Cu2Al in No. 178, (0001) slab; r²SCAN; surface energy σ 1.34 J/m^2
Ru2HfSi in No. 225; HSE06; theoretical minimum vertical gap between the valence and conduction bands 0.92 eV; theoretical electronic band gap Eg with SOC included 0.81 eV
bismuth oxide in No. 114, F replacing O; a hydrogen-like model (on r²SCAN+rVV10's band mass) (remark: a hydrogen-like estimate); HSE06 dopant donor ionization energy EC − ED 0.00 eV; deepest defect transition level measured from the nearer of the VBM and CBM (HSE06) 0.00 eV
Ca3Sc8ThO16 in No. 31; r²SCAN; E_form -3.63 eV/atom